DFT results

With r2SCAN meta-GGA, we obtain for A15 Nb3Al (space group Pm-3n) an average volume per atom of 17.4 Å3/atom.